First-principles data

## TlSb2O4Br in P4/mmm
DFT-LDA results
hole mass (harmonic mean over directions): 0.686 m_e
median energy of the optical transitions: 5.207 eV

## AgBaGaMg2 in No. 107
r2SCAN meta-GGA results
formation energy: -0.28 eV per atom

## BiIn3O16Ta4 in No. 1
r2SCAN meta-GGA results
calculated band gap: 3.31 eV

## KLi2RbSe2 in No. 99
r2SCAN meta-GGA results
lattice constant a: 4.553 Å
lattice constant c: 7.403 Å
density: 3.207 g/cm³
mean distance to the nearest neighbour: 2.896 Å

## CaF6HgZn in No. 44
DFT (PBEsol) results
remark: doubtful
hole mass (harmonic mean over directions): 4.759 m_e

## delafossite PdCoO2 in R-3m, +1.2% biaxial strain in the (0001) plane
vdW-DF2 results
volume: 11.6 Å³ per atom

## Ba2CaS3 in Immm
SOGGA11 results
calculated smallest direct gap: 2.638 eV

## In3NaP2Te2 in No. 115, lattice parameters set to NaIn3P2Se2 values
r2SCAN meta-GGA results
calculated smallest direct gap: 1.296 eV

## Ba2O6ScSn in No. 225
DFT-LDA results
formation energy: -2.89 eV per atom

## CTaZr in No. 12
r2SCAN+SOC results
volume: 15.4 Å³ per atom

## S4Se3Zn7 in No. 160
Stillinger-Weber (force field) results
lowest optical phonon at the zone centre (negative if imaginary): 34.93 cm⁻¹

## BeZnSn2As4 in I-4
DFT (PBEsol) results
volume: 23.4 Å³ per atom

## Au2ClCs3 in No. 71
DFT (PBEsol) results
bulk modulus: 11 GPa

## Al2Ru in No. 62
r2SCAN meta-GGA results
bulk modulus: 179 GPa

## Pt5W in No. 189, uniaxial strain ε = +1% along [1-100]
r2SCAN+SOC results
volume: 15.3 Å³ per atom

## F6PdRu in No. 148, (0001) biaxial strain, ε = +1%
SevenNet-0 (machine-learned potential) results
remark: without LO-TO splitting
highest zone-center phonon: 502 cm⁻¹